crystal & symmetry & system & theory & remark & surface energy σ [J/m²] & experiment \\
\hline
FeCoNi & I4mm & (100) surface, 6.2 Å film & SevenNet-0 (machine-learned potential) & - & 2.2 & - \\
orthorhombic SnSeS(110) & Imma & slab thickness = 13.3 Å & DFT-PBEsol & - & 0.3 & - \\
orthorhombic CuBiS$_{2}$(010) & Pnma & slab thickness = 5.8 Å & DFT-PBEsol & - & 0.5 & - \\
tetragonal LiAlSi(001) & P4/nmm & slab thickness = 13.2 Å & RPBE+D3 & - & 0.6 & - \\
trigonal In$_{3}$PSb$_{2}$(11$\bar{2}$0) & P3m1 & slab thickness = 8.9 Å & PET-OMAD-S (machine-learned potential) & - & 0.4 & - \\
wurtzite AlP(10$\bar{1}$0) & - & slab thickness = 10.0 Å & PBE+D3(BJ) & doubtful: it includes the strain energy of another functional's geometry & 1.1 & - \\
tetragonal ordered Sn$_{0.5}$Si$_{0.5}$O$_{2}$(100) & I$\bar{4}$ & slab thickness = 10.5 Å & RPBE & doubtful: it includes the strain energy of another functional's geometry & 0.9 & - \\
tetragonal HfO$_{2}$(100) & P4$_{2}$/nmc & slab thickness = 7.2 Å & revPBE & - & 0.9 & - \\
tetragonal Li$_{3}$Cl$_{2}$I(100) & I4/mmm & slab thickness = 9.7 Å & LAK & doubtful: it includes the strain energy of another functional's geometry & 0.2 & - \\
rhombohedral ordered In$_{0.5}$Ga$_{0.5}$Te(11$\bar{2}$0) & R$\bar{3}$m & slab thickness = 8.5 Å & DFT-PBE & - & 0.2 & - \\
rock salt ZrC(001) & - & slab thickness = 7.0 Å & DFT-r2SCAN & - & 1.7 & ZrC (Fm-3m): mean surface energy = 0.9 J/m² \\
hexagonal CrN(11$\bar{2}$0) & P$\bar{6}$m2 & slab thickness = 8.0 Å & SevenNet-0 (machine-learned potential) & - & 1.4 & - \\
Sr2Ca2SiGe & Pmn21 & (100) surface, 9.8 Å film & DFT-PBE & doubtful: it includes the strain energy of another functional's geometry & 0.8 & - \\
tetragonal ordered PbS$_{0.5}$Se$_{0.5}$(100) & P4/nmm & slab thickness = 6.4 Å & PET-OMat-S (machine-learned potential) & - & 0.4 & - \\
trigonal InGa$_{2}$As$_{2}$Sb(11$\bar{2}$0) & P3m1 & slab thickness = 6.4 Å & DFT-r2SCAN & - & 0.5 & - \\
monoclinic Ga$_{2}$Se$_{3}$(010) & - & slab thickness = 5.8 Å & DFT-PBE & doubtful: it includes the strain energy of another functional's geometry & 0.3 & - \\
orthorhombic Zr$_{4}$CN(010) & Cmmm & slab thickness = 15.3 Å & PET-MAD-S 1.6 (machine-learned potential) & - & 2.1 & - \\
rhombohedral ordered AlAs$_{0.2}$Sb$_{0.8}$(11$\bar{2}$0) & R3m & slab thickness = 6.4 Å & DFT-PBE & doubtful: it includes the strain energy of another functional's geometry & 0.6 & - \\
orthorhombic RhIrO$_{4}$(010) & Cmmm & slab thickness = 6.4 Å & DFT-PBE & doubtful: it includes the strain energy of another functional's geometry & 1.1 & - \\
Ag2BrI & R3m & (11-20) surface, 4.5 Å film & PET-MAD-S 1.6+D3(BJ) (machine-learned potential) & - & 0.2 & - \\
orthorhombic PdSeS(010) & P2$_{1}$2$_{1}$2$_{1}$ & slab thickness = 5.8 Å & DFT-PBEsol & - & 0.4 & - \\
tetragonal GeSc$_{2}$Te$_{4}$(100) & I$\bar{4}$m2 & slab thickness = 5.9 Å & DFT-PBE & - & 0.2 & - \\
rhombohedral ordered Mg$_{0.2}$Cd$_{0.2}$Zn$_{0.6}$S(11$\bar{2}$0) & R3m & slab thickness = 5.8 Å & DFT-r2SCAN & doubtful: it includes the strain energy of another functional's geometry & 0.5 & - \\
rhombohedral In$_{2}$Al$_{5}$(11$\bar{2}$0) & R$\bar{3}$m & slab thickness = 7.7 Å & optB88-vdW & doubtful: it includes the strain energy of another functional's geometry & 0.6 & - \\
monoclinic BiS$_{2}$(001) & C2/m & slab thickness = 13.2 Å & PBE+D3(BJ) & doubtful: it includes the strain energy of another functional's geometry & 0.4 & - \\
rhombohedral BiRuO$_{3}$(11$\bar{2}$0) & R3c & slab thickness = 8.7 Å & MACE-MPA-0 (machine-learned potential) & - & 0.8 & - \\
rhombohedral Si$_{2}$CGe(11$\bar{2}$0) & R3m & slab thickness = 3.6 Å & PET-OMat-S (machine-learned potential) & - & 0.8 & - \\
RhO2 & P42/mnm & (100) surface, 8.9 Å film & DFT-PBE & doubtful: it includes the strain energy of another functional's geometry & 1.5 & - \\
rhombohedral ordered Cd$_{0.5}$Hg$_{0.5}$S$_{0.5}$Se$_{0.5}$(11$\bar{2}$0) & R3m & slab thickness = 8.5 Å & MACE-MPA-0+D3(BJ) (machine-learned potential) & - & 0.4 & - \\
rhombohedral TiVC$_{2}$(10$\bar{1}$0) & R$\bar{3}$m & slab thickness = 5.2 Å & DFT-r2SCAN & doubtful: it includes the strain energy of another functional's geometry & 3.9 & - \\
orthorhombic ordered W$_{0.5}$Mo$_{0.5}$(010) & Cmmm & slab thickness = 9.0 Å & MACE-MPA-0 (machine-learned potential) & - & 3.0 & - \\
orthorhombic BiF$_{3}$(001) & - & slab thickness = 7.6 Å & WC & doubtful: it includes the strain energy of another functional's geometry & 0.6 & - \\